Computed values

formula & space group & system & method & result \\
\hline
SnSb$_2$O$_6$ & R3, rhombohedral & R3 chemical order, 80% hetero-pairs & DFT-r2SCAN & ΔE relative to the R3 ordered structure (50% unlike pairs) 0.000 meV/atom \\
ordered In$_{0.5}$Al$_{1.5}$O$_3$ & R32, rhombohedral & R3 chemical order, 38% hetero-pairs & DFT-PBEsol & ΔE relative to the R3 ordered structure (50% unlike pairs) 4.947 meV/atom; directionally averaged hole effective mass (harmonic mean) 1.767 m₀ \\